non-crystalline InGaZnO4 formed by cooling at 3 kelvin per picosecond, Ga atom (bonded to 4 O; 3.74 Å from the defect) at an O vacancy holding one H (charge +1; as H on metal; the missing O was bonded to 3 In; nearest metals In at 2.1 Å, In at 2.1 Å, In at 2.2 Å, Zn at 2.9 Å and Ga at 3.4 Å) | HSE06 on r²SCAN geometries (remark: such values missed their lab check; a learned potential made the glass) | ⁷¹Ga QCC (C_Q): 25.4 MHz
indium gallium oxide (amorphous, 1 In per 5 Ga), Ga atom (bonded to 4 O; 3.64 Å from the defect) at an O vacancy (charge 0; the missing O was bonded to 3 Ga; nearest metals Ga at 1.5 Å, Ga at 1.8 Å, Ga at 2.1 Å, Ga at 3.2 Å and Ga at 3.5 Å) | HSE06 on r²SCAN geometries (remark: such values missed their lab check; a learned potential made the glass) | ⁷¹Ga QCC (C_Q): -20.8 MHz